6-layer WSe<sub>2</sub> with AbA BcB AbA BcB AbA BcB stacking, sites lettered from the bottom, anions in capitals
functional: r2SCAN+rVV10
remark: not checked against measurements
atom-averaged electrostatic potential of layer 5 minus that of layer 4 (counting from the bottom): 46.7 mV
net electron transfer from layer 4 to the overlying layer 5: -1.51 ×10¹² cm⁻²
atom-averaged electrostatic potential of layer 6 minus that of layer 5 (counting from the bottom): -54.0 mV
net electron transfer from layer 5 to the overlying layer 6: 1.52 ×10¹² cm⁻²

one Ta atom on free-standing pristine monolayer GaSe, where it lands
functional: r2SCAN+rVV10
net Bader charge of Ta: 0.63 e
local magnetic moment on the Ta atom from Hirshfeld partitioning: 3.45 μB
total spin moment of the cell: 5 μB
shortest Ta-Se distance: 2.64 angstrom

reaction CHCC(C)CHCHC* + O* → CCHCHC(C)CC* + OH* on the Ir(211) surface
functional: rev-vdW-DF2
remark: not checked against measurements
ΔE<sub>rxn</sub> (species adsorbed separately): 0.32 eV

SF<sub>4</sub> adsorbed at the fluorinated (-111) face of monoclinic HfO<sub>2</sub>, 18.3 F per square nanometre, coverage 0.76 per nm², intact
functional: rev-vdW-DF2//r2SCAN+rVV10
remark: not checked against measurements; partly dissociated, with a bond stretched by over 18%; the surface is metastable, as it has a lower form; at best metastable, as a reacted form is lower in r2SCAN+rVV10; a bond of the surface opens
binding energy to the surface (negative if bound): -0.73 eV

elementary step CH<sub>2</sub>NH<sub>2</sub>* → CHNH<sub>2</sub>* + H* on Si-terminated MoSi<sub>2</sub>(10-11) (hexagonal phase)
functional: harmonic transition-state theory on RPBE//rev-vdW-DF2
log10(k<sub>rev</sub>/s⁻¹) at 300 °C, per site at unit coverages: 7.7

α-germanium, point defect C<sub>i</sub>, at the measured lattice, charge 0, atom: Ge with 4 Ge at 2.47 to 2.56 Å, 3.9 Å from the defect
functional: r2SCAN ΔSCF
remark: such values missed their lab check; the ground state's spin is unsure; one k-point can split like atoms by about 0.3 eV
Ge 2p core-electron binding energy shift (ΔCEBE) relative to the pristine lattice: 0.02 eV
Ge 2p initial-state CLS vs. defect-free bulk: 0.06 eV
final-state relaxation contribution to the Ge 2p BE shift from the perfect-lattice value: -0.04 eV

Mo(NMe2)4 adsorbed on bare W(110), coverage 0.88 per nm², intact
functional: r2SCAN+rVV10
remark: this method missed its lab check; partly dissociated, with a bond stretched by over 18%; at best metastable, as a reacted form is lower in r2SCAN+rVV10
binding energy to the surface (negative if bound): -4.86 eV

OH-terminated amorphous SiO<sub>2</sub> (4.1 OH nm⁻²), reaction O-[C4H12NSi]* + MoCp2H2 → O-MoH(C5H5)2* + [C4H12NSi]H (MoCp2H2 = bis(cyclopentadienyl)dihydridomolybdenum) at a full inhibitor layer of bis(dimethylamino)dimethylsilane (bound by SiMe2(NMe2)2 + H* → SiC4H12N* + C2H7N; 2.1 per nm²), 1.45 nm² cell
functional: HSE06-D3(BJ)//r2SCAN+rVV10
remark: not checked against measurements; from a constrained structure, not a true saddle; one patch of a glass that a learned potential made; the slab has a lower form
TS energy relative to separated reactants: 3.29 eV
transition-state energy relative to the adsorbed state: 4.17 eV

interstitial O<sub>2</sub> in an amorphous In–Ga–Zn oxide with atomic ratio In:Ga:Zn = 2:1:1, at a site beside a void where it rests at charge 0 as a triplet O2 molecule, with O bonded to no metal, and O bonded to Zn at 2.49 Å
functional: DD-PBE0
remark: a learned potential made the glass; not checked against measurements, and a related check on crystals missed; one site in one model; includes a lasting rearrangement of the glass
effective correlation energy U: 0.10 eV

wurtzite Al0.75Sc0.25N with Zn on 8.33% of the cation sites and Si on 8.33% of the cation sites, stress-free, one quasi-random Al28Sc12Si4Zn4N48 cell
functional: r2SCAN+rVV10
remark: this method missed its lab check
k_t²: 13.6 %

[Sc(H<sub>2</sub>O)<sub>7</sub>]³⁺(aq) + C<sub>2</sub>H<sub>4</sub>NO<sub>2</sub>⁻(aq) ⇌ [Sc(C<sub>2</sub>H<sub>5</sub>NO<sub>2</sub>)(OH)(H<sub>2</sub>O)<sub>4</sub>]²⁺(aq) + 2 H<sub>2</sub>O, ligand, in any protonation state: glycinate
functional: LC-ωPBE-D3(BJ)/SMD//B3LYP-D4 with no outer waters
remark: the same calculation in ωB97M-V/SMD missed its lab check; the method's mean absolute error on like measurements is 8.8 log units
lg K for complex formation at 25 °C: 18.5

chlorine–iron neutral-atom pair in isolation, lowest electronic state found, relative to the separate atoms
functional: scalar-relativistic PBE0
remark: not checked against measurements
energy relative to the separated atoms at R = 1.1 Å: 38.61 eV
energy relative to the separated atoms at R = 1.2 Å: 23.84 eV
energy relative to the separated atoms at R = 1.3 Å: 14.11 eV
energy relative to the separated atoms at R = 1.4 Å: 7.575 eV
energy relative to the separated atoms at R = 1.5 Å: 3.221 eV
energy relative to the separated atoms at R = 1.6 Å: 0.373 eV

Si at the coincidence interface of Ir(111) with Ti-terminated TiN(111), one solute atom per 1.02 nm², matched at 16:13 surface cells, rotated by 13.9°, TiN strained by 0.8% and 0.8%
functional: RPBE
remark: the same calculation in r2SCAN missed its lab check; an idealized interface, with no sites tried inside the TiN; the conductor would break within itself first
solute-induced change in the work of separation per solute atom in the Rice-Wang model, solute on the Ir side after fracture (negative = embrittling): -0.78 eV

amorphous multicomponent oxide with In, Ga and Zn cations in a mole ratio of 3:2:1, O atom (of those within 4 Å) whose 1s level changes most at an O vacancy holding one H (charge +1)
functional: HSE06 on r2SCAN geometries
remark: such values missed their lab check; a learned potential made the glass; some sites include a lasting rearrangement of the glass
mean abs(C_Q) of ¹⁷O over 6 sites: 4.07 MHz
smallest absolute ¹⁷O quadrupole coupling constant C_Q among 6 sites: 1.00 MHz
largest absolute ¹⁷O NQCC (C_Q) of 6 oxygen sites: 6.04 MHz
1σ scatter of absolute ¹⁷O C_Q values over 6 sites: 2.17 MHz

gaseous Pb(OH)⁺, singlet, cation of: hydroxolead
functional: ωB97X-D3(BJ)
Pb–O separation: 1.973 angstrom

CF<sub>3</sub>⁻ + CF<sub>2</sub>CN fragmentation channel in DEA to gaseous C<sub>2</sub>F<sub>5</sub>CN, parent molecule: pentafluoropropionitrile
functional: r2SCAN-D4//ωB97X-D3(BJ)
remark: not checked against measurements
thermodynamic threshold (T = 0 K): 1.76 eV

zinc- and zirconium-codoped wurtzite AlN, with 12.5% and 12.5% of cation sites occupied, respectively, stress-free, one quasi-random Al36Zn6Zr6N48 cell, lowest unconstrained path found for polarization reversal in 48 formula units
functional: r2SCAN+rVV10
remark: not checked against measurements
energy barrier for polarization reversal: 72.8 meV per formula unit

gaseous H2CN, name: methaniminyl radical
functional: r2SCAN-D4//ωB97X-D3(BJ)
remark: this method's mean absolute error is over its lab check's limit
EA_ad: 0.38 eV

Σ3 (33-2)/(-1 -1 14) ATGB with a [1-10] tilt axis in bcc-Ta
functional: RPBE
remark: not checked against measurements
work of separation, W<sub>sep</sub>: 4.22 J/m^2

bare molybdenum(110), reaction Hacac → C5H7O2* + H* (by C-H scission; Hacac = acetylacetone (enol)), 1.12 nm² cell, gas at 10 Pa
functional: transition-state theory on optB88-vdW//r2SCAN+rVV10
remark: r2SCAN+rVV10 missed its lab check on sticking probabilities
Arrhenius activation energy at 250 °C, relative to the adsorbed state: 0.14 eV
base-10 logarithm of the unimolecular rate constant from the adsorbed state in s⁻¹ at 250 °C: 11.9
log10(k_−1/s⁻¹) for the reverse step at 250 °C: 5.5
log10 γ (γ = reaction probability per collision) at 250 °C: 0.0

(0001) face of bare ruthenium, ordered monolayer of the thiol C2H6S (R-SH → RS* + ½ H2, R = ethyl), 3.97 molecules per nm², 1 per cell
functional: r2SCAN+rVV10 on rev-vdW-DF2 geometries
remark: this kind of calculation missed its lab check; such changes were mostly too negative
work function change upon coating: -2.28 eV

zinc-blende indium monophosphide [F-43m], (H<sub>i</sub> + V<sub>In</sub>) complex, in its lowest form at each charge
functional: HSE06 hybrid DFT
relaxation volume ΔV<sub>rel</sub> of the -2 charge state, Fermi energy at the valence band edge: -12.8 Å3
relaxation volume for q = -2, E<sub>F</sub> at the CBM: -41.2 Å3
slope of defect formation energy vs. (001) biaxial tensile strain, charge state -2, Fermi level at VBM: 52 meV/%
minimum ∂E<sub>form</sub>/∂ε over orientations, uniaxial tension along [110] with lateral relaxation, charge state -2, Fermi level at E<sub>v</sub>: 19 meV/%
formation energy change per unit tensile strain under [110] uniaxial stress, highest value over orientations, q = -2, E<sub>F</sub> at the valence band maximum: 32 meV/%

interstitial O<sub>2</sub> in amorphous In-Ga-O (In:Ga = 1:1), at a site beside a void where it rests at charge 0 as a triplet O2 molecule, with O bonded to In at 2.43 Å, and O bonded to In at 2.42 Å
functional: HISS
remark: a learned potential made the glass; not checked against measurements, and a related check on crystals missed; one site in one model
(2-/0) defect level below the bottom of the conduction band: 1.00 eV
(-/0) defect level below the bottom of the conduction band: 1.45 eV
(2-/-) defect level below the bottom of the conduction band: 0.55 eV

amorphous Si<sub>40</sub>O<sub>40</sub>N<sub>18</sub>C<sub>10</sub>H<sub>14</sub> cell representing SiOCN with 11 at.% H, reaction Si-O + NH3 → Si-NH2 + H-O of one molecule with one Si-O bond, at one 1.64 Å bond picked as typical, with the attacked Si bonded to 4 O, and the leaving O to 2 Si at an angle of 114° to the bond
functional: r2SCAN on r2SCAN+rVV10 geometries
remark: the same calculation in r2SCAN+rVV10 missed its lab check on reaction energies; the glass is a bond-switching model
overall reaction energy from the free gas molecule and guest-free glass to the product (negative if downhill): 1.83 eV

HCl(aq) + Ga(OH)<sub>2</sub>(OGa(OH)<sub>2</sub>(H<sub>2</sub>O))(H<sub>2</sub>O)(aq) → GaCl(OH)<sub>2</sub>(H<sub>2</sub>O)(aq) + Ga(OH)<sub>3</sub>(H<sub>2</sub>O)(aq), undissociated molecules at 1 mol/L in pure water, no explicit solvent
functional: ωB97M-V/C-PCM//B3LYP-D4
remark: checked against only a few measurements
change in Gibbs energy on reaction at 25 °C: -16.0 kJ mol⁻¹

amorphous multicomponent oxide with In, Ga and Zn cations in a mole ratio of 2:2:1, O atom (bonded to 1 In, 1 Ga and 1 Zn at 1.81 to 2.10 Å), defect-free, quenched sample 2
functional: r2SCAN meta-GGA
remark: such values missed their lab check; a learned potential made the glass; the sign means little, as η is near 1
¹⁷O QCC (C_Q): -5.14 MHz
electric field gradient asymmetry parameter: 0.96

reaction HfCl<sub>3</sub>Br(g) → HfCl<sub>3</sub>(g) + Br(g)
functional: B2GP-PLYP-D3(BJ)//ωB97X-D3(BJ)
remark: not checked against measurements
dissociation energy at 0 K: 4.61 eV

O-site N dopant in low-density a-InGaZnO<sub>4</sub> (5.53 g/cc), at an O site originally bonded to Ga at 1.90 Å, In at 2.25 Å, In at 2.25 Å, In at 2.32 Å
functional: HSE06 hybrid DFT
remark: a learned potential made the glass; not checked against measurements, and a related check on crystals missed; the RPA puts such levels lower in energy; one site in one model
(-/+) defect level below the bottom of the conduction band: 0.77 eV

4H-SiC(11-20) that is otherwise covered with H, reaction Al(CH3)3(g) → Al(CH3)2* + CH3* (dissociative adsorption; Al(CH3)2 goes to the C atom and CH3 to the Si atom) at two bonded surface atoms (bare Si and bare C), 1.07 nm² cell
functional: rev-vdW-DF2//r2SCAN+rVV10
remark: not checked against measurements
ΔE<sub>ads</sub> before reaction (negative if bound): -0.79 eV
reaction energy ΔE, separated reactants → product: -3.07 eV

clean (111) surface of rhodium, O atom (bonded to C, and to Rh of the surface; accepting an H bond from O) of intact adsorbed hexafluoroacetylacetone (enol), coverage 1.01 per nm²
functional: RPBE ΔSCF on r2SCAN+rVV10 geometries
remark: its lab check passed, but had no case like this
O 1s binding energy (referenced to the Fermi level, calibrated to one measured line): 530.41 eV

gas-phase reaction Pd(acac)2 + HF → PdF(acac) + Hacac, acac: acetylacetonato
functional: transition-state theory on PBE0-D3(BJ)
remark: not checked against measurements; the saddle lies below the separated products; the barrier from the reactants' complex may be much higher
log10 of the rate per molecule in s⁻¹ at a co-reactant partial pressure of 100 Pa and 200 °C: -5.9
log10 of the rate per molecule in s⁻¹ at a co-reactant partial pressure of 100 Pa and 300 °C: -3.0
log10 of the rate per molecule in s⁻¹ at a co-reactant partial pressure of 100 Pa and 400 °C: -1.6

Si(001)/Si<sub>4</sub>O<sub>5</sub>N<sub>2</sub> interface, Si dangling bond (backed by three Si, a model of the Pb1 centre) near the interface, 1.0 Å into the Si from interface 2, total charge 0, reaction: Si-H + H2O → Si-OH + H2
functional: HSE06 hybrid DFT
remark: one path at one site in one model; the bonds that change differ from those named; the products have a lower arrangement; not checked against measurements
final-state energy E<sub>FS</sub> measured from the neutral passivated site and gas-phase H<sub>2</sub>O at infinite separation: 0.66 eV